First-principles data

formula & symmetry & functional & remark & energy of formation [eV per atom] \\
\hline
Ru4Co2PdNi & Amm2 & AM05 & doubtful: it includes the strain energy of another functional's geometry & 0.19 \\
Li4CuBr5 & R3m & SCAN & doubtful: it includes the strain energy of another functional's geometry & -1.55 \\
VMoB2 & Amm2 & SevenNet-0 (machine-learned potential) & - & -0.71 \\
Ge3SiC4 & P-6m2 & HSE06 & doubtful: it includes the strain energy of another functional's geometry & 0.69 \\